r2SCAN run on SrRh6Si3As (P-6m2) finished: bulk modulus B0 = 194 GPa
r2SCAN run on CoUAs₂ (P4/nmm, No. 129), (201) surface finished: work function Φ = 4.27 eV